Calculated properties

Task: estimate the LDA result for wz-Al0.67Sc0.33N with a cation-site Ga concentration of 33.3% (stress-free, single Sc16Al16Ga16N48 special quasirandom structure, collective polarization reversal through the hexagonal-BN-like intermediate).
Answer: Ps along c (ΔP/2) 115.6 μC cm⁻²

Q: What does LDA give for scandium-doped wurtzite AlN, 50% of cation sites, column-ordered along the c direction (Al24Sc24N48 cell relaxed to zero stress, spatially uniform P reversal passing through the layered hexagonal configuration)?
A: The Ps along c (ΔP/2) is 51.2 μC cm⁻².

Q: What does r2SCAN give for orthorhombic Pca2₁ Hf0.5Zr0.5O2 ((111)-oriented film at 0% epitaxial strain, biaxial, one Hf16Zr16O64 special quasirandom structure, uniform switching in which polar layers become spacers and vice versa) (remark: not checked against measurements)?
A: The Ps along c (ΔP/2) is 51.9 μC cm⁻².

Q: What does r2SCAN+rVV10 give for wz-ZnO with a cation-site Mg concentration of 50% (Zn24Mg24O48 SQS (one configuration), (0001) film strained biaxially by +2%, homogeneous +P to -P or reverse switching through the layered hexagonal structure)?
A: The Ps along c (ΔP/2) is 70.1 μC cm⁻², the mean anion shift relative to the cation sublattice is 1.011 Å and the effective charge per anion over the polarisation reversal path is -2.05 e.

Task: estimate the r2SCAN result for wurtzite AlN with B on 4.17% of the cation sites ((0001) film at -3% biaxial strain, one quasi-random Al46B2N48 cell, uniform polarization reversal through the layered hexagonal structure).
Answer: Ps along c (ΔP/2) 151.3 μC cm⁻²

Q: What does r2SCAN give for wz-GaN with Sc on 33.3% of all cation sites, ordered into alternate cation layers along c (Ga32Sc16N48 cell relaxed to zero stress, spatially uniform P reversal passing through the layered hexagonal configuration)?
A: The Ps along c (ΔP/2) is 117.9 μC cm⁻².

Q: What does LDA give for polar orthorhombic (Pca21) HfO2 ((011) film at -3% biaxial strain, uniform polarization reversal with oxygen crossing the cation planes, through Pbcm) (remark: not checked against measurements)?
A: The Ps along c (ΔP/2) is 66.0 μC cm⁻².

Q: What does r2SCAN+rVV10 give for Zn/O co-substituted wurtzite GaN (4.17% of cation sites Zn, 4.17% of anion sites O) (stress-free, single Ga46Zn2N46O2 special quasirandom structure, collective polarization reversal through the hexagonal-BN-like intermediate)?
A: The Ps along c (ΔP/2) is 131.9 μC cm⁻², the mean anion shift relative to the cation sublattice is 1.278 Å and the effective charge per anion over the polarisation reversal path is -2.92 e.

Task: estimate the r2SCAN result for wz-GaN with a cation-site Gd concentration of 16.7% (Ga40Gd8N48 SQS (one configuration), (0001) film strained biaxially by 0%, homogeneous +P to -P or reverse switching through the layered hexagonal structure).
Answer: Ps along c (ΔP/2) 120.3 μC cm⁻²

Q: What does PBEsol give for wz-Al0.75Sc0.25N with a cation-site B concentration of 4.17% (stress-free, single Al34Sc12B2N48 special quasirandom structure, collective polarization reversal through the hexagonal-BN-like intermediate)?
A: The Ps along c (ΔP/2) is 115.8 μC cm⁻².

Task: estimate the r2SCAN result for wz-GaN with a cation-site B concentration of 8.33% (stress-free, single Ga44B4N48 special quasirandom structure, collective polarization reversal through the hexagonal-BN-like intermediate).
Answer: Ps along c (ΔP/2) 137.6 μC cm⁻²

Q: What does r2SCAN give for wz-AlN with a cation-site Gd concentration of 16.7% (Al40Gd8N48 SQS (one configuration), (0001) film strained biaxially by +1%, homogeneous +P to -P or reverse switching through the layered hexagonal structure)?
A: The Ps along c (ΔP/2) is 116.2 μC cm⁻².

Task: estimate the r2SCAN+rVV10 result for GaN (wurtzite, P6_3mc) ((0001) film, 0% biaxial strain, homogeneous polarization switching via the h-BN-like structure).
Answer: Ps along c (ΔP/2) 134.2 μC cm⁻², mean anion shift relative to the cation sublattice 1.276 Å and effective charge per anion over the polarisation reversal path -2.97 e

Q: What does r2SCAN+rVV10 give for wz-GaN with a cation-site Sc concentration of 50% (Ga24Sc24N48 SQS (one configuration), (0001) film strained biaxially by -3%, homogeneous +P to -P or reverse switching through the layered hexagonal structure)?
A: The Ps along c (ΔP/2) is 120.3 μC cm⁻², the mean anion shift relative to the cation sublattice is 1.273 Å and the effective charge per anion over the polarisation reversal path is -2.93 e.

Q: What does LDA give for wz-Al0.75Sc0.25N with a cation-site Y concentration of 8.33% (stress-free, single Al32Sc12Y4N48 special quasirandom structure, collective polarization reversal through the hexagonal-BN-like intermediate)?
A: The Ps along c (ΔP/2) is 107.7 μC cm⁻².

Q: What does LDA give for Mg/O co-substituted wurtzite GaN (8.33% of cation sites Mg, 8.33% of anion sites O) (stress-free, single Ga44Mg4N44O4 special quasirandom structure, collective polarization reversal through the hexagonal-BN-like intermediate)?
A: The Ps along c (ΔP/2) is 130.7 μC cm⁻².

Task: estimate the LDA result for wz-AlN with a cation-site Gd concentration of 8.33% (Al44Gd4N48 SQS (one configuration), (0001) film strained biaxially by +3%, homogeneous +P to -P or reverse switching through the layered hexagonal structure).
Answer: Ps along c (ΔP/2) 112.1 μC cm⁻²

Q: What does r2SCAN give for wurtzite AlN with Gd on 33.3% of the cation sites ((0001) film at -1% biaxial strain, one quasi-random Al32Gd16N48 cell, uniform polarization reversal through the layered hexagonal structure)?
A: The Ps along c (ΔP/2) is 113.4 μC cm⁻².

Task: estimate the r2SCAN+rVV10 result for wz-Al0.67Sc0.33N with a cation-site B concentration of 16.7% (Al24Sc16B8N48 SQS (one configuration), (0001) film strained biaxially by -3%, homogeneous +P to -P or reverse switching through the layered hexagonal structure).
Answer: Ps along c (ΔP/2) 119.0 μC cm⁻², mean anion shift relative to the cation sublattice 1.072 Å and effective charge per anion over the polarisation reversal path -2.93 e

Q: What does LDA give for wz-GaN with a cation-site Sc concentration of 41.7% (Ga28Sc20N48 SQS (one configuration), (0001) film strained biaxially by 0%, homogeneous +P to -P or reverse switching through the layered hexagonal structure)?
A: The Ps along c (ΔP/2) is 112.9 μC cm⁻².

Q: What does r2SCAN+rVV10 give for wurtzite AlN with Y on 16.7% of the cation sites ((0001) film at +3% biaxial strain, one quasi-random Al40Y8N48 cell, uniform polarization reversal through the layered hexagonal structure)?
A: The Ps along c (ΔP/2) is 104.6 μC cm⁻², the mean anion shift relative to the cation sublattice is 1.007 Å and the effective charge per anion over the polarisation reversal path is -3.06 e.

Task: estimate the LDA result for AlN (wurtzite, P6_3mc) ((0001) film, +3% biaxial strain, homogeneous polarization switching via the h-BN-like structure).
Answer: Ps along c (ΔP/2) 120.9 μC cm⁻²

Task: estimate the PBEsol result for wz-Ga0.75Sc0.25N with a cation-site Gd concentration of 4.17% (stress-free, single Ga34Sc12Gd2N48 special quasirandom structure, collective polarization reversal through the hexagonal-BN-like intermediate).
Answer: Ps along c (ΔP/2) 117.6 μC cm⁻²

Task: estimate the LDA result for wz-Al0.75Sc0.25N with a cation-site Y concentration of 16.7% (stress-free, single Al28Sc12Y8N48 special quasirandom structure, collective polarization reversal through the hexagonal-BN-like intermediate).
Answer: Ps along c (ΔP/2) 98.1 μC cm⁻²

Task: estimate the r2SCAN+rVV10 result for wurtzite Ga0.75Sc0.25N with Y on 12.5% of the cation sites (stress-free, one quasi-random Ga30Sc12Y6N48 cell, uniform polarization reversal through the layered hexagonal structure).
Answer: Ps along c (ΔP/2) 106.8 μC cm⁻², mean anion shift relative to the cation sublattice 1.115 Å and effective charge per anion over the polarisation reversal path -3.04 e

Q: What does r2SCAN+rVV10 give for wz-AlN with a cation-site Sc concentration of 45.8% (stress-free, single Al26Sc22N48 special quasirandom structure, collective polarization reversal through the hexagonal-BN-like intermediate)?
A: The Ps along c (ΔP/2) is 94.1 μC cm⁻², the mean anion shift relative to the cation sublattice is 0.905 Å and the effective charge per anion over the polarisation reversal path is -3.08 e.

Task: estimate the LDA result for wz-GaN with a cation-site Y concentration of 8.33% (Ga44Y4N48 SQS (one configuration), (0001) film strained biaxially by +1%, homogeneous +P to -P or reverse switching through the layered hexagonal structure).
Answer: Ps along c (ΔP/2) 125.1 μC cm⁻²

Task: estimate the r2SCAN+rVV10 result for wurtzite GaN with Sc on 16.7% of the cation sites, with the dopants filling adjacent basal planes in turn (stress-free, Ga40Sc8N48 cell, uniform polarization reversal through the layered hexagonal structure).
Answer: Ps along c (ΔP/2) 127.6 μC cm⁻², mean anion shift relative to the cation sublattice 1.273 Å and effective charge per anion over the polarisation reversal path -2.95 e

Task: estimate the PBEsol result for wurtzite GaN with Y on 16.7% of the cation sites ((0001) film at -1% biaxial strain, one quasi-random Ga40Y8N48 cell, uniform polarization reversal through the layered hexagonal structure).
Answer: Ps along c (ΔP/2) 125.2 μC cm⁻²

Task: estimate the r2SCAN result for wz-Al0.67Sc0.33N with a cation-site Ga concentration of 8.33% (stress-free, single Al28Sc16Ga4N48 special quasirandom structure, collective polarization reversal through the hexagonal-BN-like intermediate).
Answer: Ps along c (ΔP/2) 112.3 μC cm⁻²

Q: What does r2SCAN give for wz-Al0.67Sc0.33N with a cation-site Y concentration of 8.33% (Al28Sc16Y4N48 SQS (one configuration), (0001) film strained biaxially by +1%, homogeneous +P to -P or reverse switching through the layered hexagonal structure)?
A: The Ps along c (ΔP/2) is 95.4 μC cm⁻².

Q: What does r2SCAN give for wz-AlN with a cation-site Gd concentration of 8.33% (stress-free, single Al44Gd4N48 special quasirandom structure, collective polarization reversal through the hexagonal-BN-like intermediate)?
A: The Ps along c (ΔP/2) is 127.1 μC cm⁻².